Computed values

compound; system; method; remark; molecular adsorption energy (negative if bound) [eV]
amorphous Si3N4 with 4.3 NH2 and 4.3 NH per nm²; "bis(ethylcyclopentadienyl)ruthenium adsorbed on a full inhibitor layer of butylamine (bound by BuNH2 → C4H11N*; 1.7 per nm²), 1.16 nm² cell"; HSE06-D3(BJ)//r2SCAN+rVV10; "not checked against measurements; one patch of a glass that a learned potential made; the reference layer relaxed to a lower form; the slab has a lower form"; -1.11
clean (100) surface of TiN; "RuO4 adsorbed on a full inhibitor layer of butanethiol (bound by BuSH → C4H9S* + ½ H2; 5.6 per nm²), less one molecule per cell,, in-plane cell area 1.78 nm²"; r2SCAN+rVV10; "not checked against measurements; its electronic state is in doubt; the adsorbed precursor is ionized, so this holds only at about one per cell; the reference layer relaxed to a lower form"; -0.86
amorphous WO3 surface bearing 4.1 OH groups per square nanometer, a model of the native oxide on W metal; "tricarbonyl(trimethylenemethane)ruthenium adsorbed on a full inhibitor layer of acetic acid (bound by AcOH + OH* → C2H3O2* + H2O; 3.4 per nm²), in-plane cell area 1.46 nm²"; rev-vdW-DF2//r2SCAN+rVV10; "not checked against measurements; one patch of a glass that a learned potential made"; -0.64
clean Mo(110); "MoO2Cl2 adsorbed on a full inhibitor layer of 1,2,4-triazole (bound by triazole → C2H3N3*; 2.6 per nm²), in-plane cell area 1.54 nm²"; r2SCAN+rVV10; not checked against measurements; -2.82
bare Ru(0001); "(1-ethyl-1,4-cyclohexadiene)(ethylbenzene)ruthenium adsorbed on a full inhibitor layer of trimethoxy(propyl)silane (bound by Si(nPr)(OMe)3 → SiC6H15O3* + ½ H2; 1.9 per nm²), 1.57 nm² cell"; rev-vdW-DF2//r2SCAN+rVV10; not checked against measurements; -0.73
amorphous Al2O3 film surface with an areal OH density of 7.2/nm²; "tetrakis(dimethylamido)hafnium adsorbed on a full inhibitor layer of acetylacetone (enol) (bound by Hacac + OH* → C5H7O2* + H2O; 3.6 per nm²), in-plane cell area 1.11 nm²"; optB88-vdW//r2SCAN+rVV10; "not checked against measurements; includes a rearrangement of the surface; one patch of a glass that a learned potential made; the slab has a lower form"; -0.94
Si0.5Ge0.5(100)-(2×1), with one Cl on each dimer atom; PCl3 adsorbed, 1.22 nm² cell; rev-vdW-DF2//r2SCAN+rVV10; "not checked against measurements; one random arrangement of the alloy"; -0.28
clean Pt(111); "MoO2Cl2 adsorbed on a full inhibitor layer of aniline (bound by aniline → aniline*; 1.8 per nm²), less one molecule per cell,, in-plane cell area 1.67 nm²"; optB88-vdW//r2SCAN+rVV10; not checked against measurements; -1.75
clean Cu(111); "TaCl5 adsorbed on a full inhibitor layer of butanethiol (bound by BuSH → C4H9S* + ½ H2; 6.1 per nm²), in-plane cell area 1.48 nm²"; optB88-vdW//r2SCAN+rVV10; not checked against measurements; -0.66
amorphous HfO2 film surface with an areal OH density of 6.7/nm²; "(cyclopentadienyl)tris(dimethylamido)hafnium adsorbed on a full inhibitor layer of HCOOH (bound by HCOOH + OH* → CHO2* + H2O; 6.7 per nm²), less one molecule per cell,, in-plane cell area 1.19 nm²"; rev-vdW-DF2//r2SCAN+rVV10; "not checked against measurements; one patch of a glass that a learned potential made"; -0.84
clean W(110); SiH2I2 adsorbed, in-plane cell area 1.13 nm²; r2SCAN+rVV10; a lower, reacted state exists; -3.79
amorphous SiO2 with 4.1 OH per nm²; "Mo(CO)6 adsorbed on a full inhibitor layer of trimethoxy(propyl)silane (bound by Si(nPr)(OMe)3 + H* → SiC5H13O2* + CH4O; 2.8 per nm²), less one molecule per cell,, 1.45 nm² cell"; HSE06-D3(BJ)//r2SCAN+rVV10; "not checked against measurements; one patch of a glass that a learned potential made; the slab has a lower form"; -0.75